Calculated properties

BaMgAsH in P3m1, (11-20) surface, 9.0 Å film
functional: HISS
electron affinity: 2.09 eV

Ba1 Fe2 Se4 in I4/m, (101) surface plane, 8.6 Å film
functional: r2SCAN
remark: not the ground state; doubtful
electron affinity: 4.89 eV

ordered LiBr<sub>0.5</sub>I<sub>0.5</sub> in I-42d, (110) surface plane, 6.4 Å film
functional: HSEsol
electron affinity: 1.74 eV

Hf2 Pt1 S3 Se3, sheet
functional: optB86b-vdW
electron affinity: 4.86 eV

Mg3Zn3S5Se in Cm, (010) surface, 17.7 Å film
functional: r2SCAN
electron affinity: 3.13 eV

ordered Rb<sub>0.8</sub>K<sub>0.2</sub>H in R-3m, (11-20) surface plane, 6.2 Å film
functional: HSE06
electron affinity: 0.85 eV

ordered Sb<sub>2</sub>S<sub>0.5</sub>Te<sub>2.5</sub> in Cm, sheet, 3 layers
functional: LDA
remark: doubtful
electron affinity: 4.43 eV

ordered W<sub>0.5</sub>Mo<sub>0.5</sub>S<sub>0.5</sub>Se<sub>1.5</sub> in P2/m, sheet, 2 layers
functional: HISS
electron affinity: 4.06 eV

Li1 O1 in P-6m2, (11-20) surface plane, 7.8 Å film
functional: HSE06
electron affinity: 1.23 eV

Cl6 Li2 Te1 in P-31m, sheet, 2 layers
functional: r²SCAN+D3(BJ)-ATM
electron affinity: 4.37 eV

B2 Ba2 Mn1 O6 in C2/m, (010) surface plane, 8.0 Å film
functional: r²SCAN+rVV10
remark: not the ground state
electron affinity: 1.96 eV

As2 Ba1 Mg1 Sr1 in Cmc2<sub>1</sub>, (100) surface plane, 4.5 Å film
functional: PBEsol
electron affinity: 1.66 eV

Al2SiSe in I-42d, (110) surface, 4.0 Å film
functional: r2SCAN
electron affinity: 3.81 eV

Al2Se3, (110) film, about 7 Å thick, with Te for the outermost Se
functional: LDA
electron affinity: 4.05 eV

Al2 As2 Ga1 P1 in Imm2, (010) surface plane, 5.9 Å film
functional: r2SCAN
electron affinity: 4.84 eV

As1 Ca2 Mg1 P1 in Cmc2<sub>1</sub>, (110) surface plane, 12.2 Å film
functional: rVV10
electron affinity: 2.61 eV

ordered PbS<sub>0.75</sub>Se<sub>0.25</sub> in P2<sub>1</sub>/m, (010) surface plane, 10.5 Å film
functional: PBEsol
electron affinity: 3.89 eV

CaPb2Te3 in Immm, (010) surface, 9.6 Å film
functional: HSE06
electron affinity: 3.23 eV

Be2 Mg1 S5 Zn2 in R3m, (11-20) surface plane, 5.5 Å film
functional: PBEsol
electron affinity: 3.76 eV

Ca2 Cl2 S1 in R-3m, sheet, 3 layers
functional: sX-LDA
electron affinity: 3.29 eV

Pd1 Rb2 S1 Se1 in Imm2, (100) surface plane, 3.7 Å film
functional: r2SCAN
electron affinity: 3.11 eV

Ca1 Ge1 O6 Se1 in P312, (11-20) surface plane, 4.9 Å film
functional: HSE06
electron affinity: 3.01 eV

S6 Sn5 in C2/m, (010) surface plane, 11.2 Å film
functional: r²SCAN+rVV10
electron affinity: 4.39 eV

As2 Cs2 In2 O1 in C2/m, (010) surface plane, 10.8 Å film
functional: r2SCAN
electron affinity: 2.78 eV

InGaSe2 in Pmm2, sheet, 2 layers
functional: r2SCAN
electron affinity: 4.14 eV

CsIF6 in R-3, (11-20) surface, 16.2 Å film
functional: PBEsol
electron affinity: 3.56 eV

MgCrO3 in R-3, (10-11) surface, 8.2 Å film
functional: HSE06
electron affinity: 4.09 eV

Ag3TeSe4 in Pmn21, (110) surface, 11.0 Å film
functional: r²SCAN+SOC
electron affinity: 5.16 eV

KMoPO5Cl in P4/nmm, (100) surface, 9.7 Å film
functional: HSE06
electron affinity: 3.92 eV

ZnO in Pbca, (010) surface, 9.6 Å film
functional: r2SCAN
electron affinity: 4.44 eV
lab value: ZnO (P63mc): electron affinity = 4.2 eV (approximate)

F6 In1 Mn1 V1 in P312, (11-20) surface plane, 5.5 Å film
functional: r²SCAN+rVV10
electron affinity: 3.37 eV

C1 Mg1 N2 in Pnma, (010) surface plane, 6.5 Å film
functional: LDA
electron affinity: 2.24 eV